First-principles data

| formula | symmetry | theory | remark | result |
|---|---|---|---|---|
| Pb3Hf2TiO9 | #156 | PBE0 | - | calculated band gap 4.8 eV |
| Pd2LiBi | Fm-3m | PBE | doubtful: it includes the strain energy of another functional's geometry | energy of formation -0.4 eV/atom |